Computed values

Task: estimate the r²SCAN result for Ag2HfO3 (C2/m).
Answer: formation energy from the elements -1.93 eV per atom

Task: estimate the r²SCAN result for CuN16Na15O16Si16 (P1).
Answer: modulus of rigidity 69 GPa and E 172 GPa

Task: estimate the HSE result for Mg4Se3S (Cmmm).
Answer: calculated band gap 2.73 eV

Task: estimate the r²SCAN+rVV10 result for ordered Zr0.5Ti0.5Ge (Pmn21).
Answer: ρ_calc 6.85 g/cm^3, E_compound − E_competing phases 91 meV atom⁻¹, cohesive energy of the solid 5.52 eV per atom and DOS at the Fermi level 0.20 per eV per atom

Q: What does r²SCAN give for a (211)-oriented surface of lanthanum indium germanide (La2InGe2) (P4/mbm)?
A: The γ_surf is 0.84 J m⁻².

Q: What does r²SCAN+U give for Co2Ge3O12Sb (Cmm2)?
A: The ρ_calc is 6.28 g/cm^3 and the E_compound − E_competing phases is 49 meV atom⁻¹.

Task: estimate the r²SCAN result for Cs3KLi2O8P2 (P-4).
Answer: V/N 15.9 Å^3/atom

Q: What does r²SCAN give for manganese aluminum germanide (Mn3Al3Ge) (P4/nmm) (remark: the magnetic order is undecided)?
A: The largest atom-resolved magnetic moment is 3.13 μ_B, the net magnetization is 0.00 T, the unsigned degree of spin polarisation at E_F is 0.00 % and the min(E_non-FM) − E_FM is -26 meV per magnetic atom.

Task: estimate the HSE result for RbSr3Cu11AuO16 (Imm2) (remark: the magnetic order is undecided).
Answer: net spin moment 0.03 μB/atom

Task: estimate the r²SCAN result for a (201)-oriented surface of actinium nickel arsenide (AcNi2As2) (Pnma) (no spin).
Answer: γ_surf 1.06 J m⁻²

Task: estimate the r²SCAN result for a (105)-oriented surface of Cu2PdRhSb4Sn8 (I4/mmm) (remark: perhaps lowered by a distortion).
Answer: γ_surf 0.35 J m⁻²

Q: What does r²SCAN+U give for lanthanum molybdenum oxide (La2Mo2O9) (P-1)?
A: The ρ_calc is 5.82 g/cm^3 and the E_compound − E_competing phases is -3 meV atom⁻¹.

Q: What does r²SCAN+U give for bismuth iron gallium oxide (Bi4FeGa3O12) (R3c)?
A: The modulus of rigidity is 39 GPa and the E is 106 GPa.

Q: What does HSE give for ordered BeTe0.25Se0.75 (Pmn21)?
A: The calculated band gap is 3.68 eV.

Task: estimate the r²SCAN+rVV10 result for the (001) surface of K2HfO3 (Immm).
Answer: E_vac − E_VBM 0.94 eV

Task: estimate the r²SCAN+rVV10 result for a (101)-oriented surface of magnesium tin telluride (Mg4Sn11Te16) (P4/mmm).
Answer: γ_surf 0.38 J m⁻²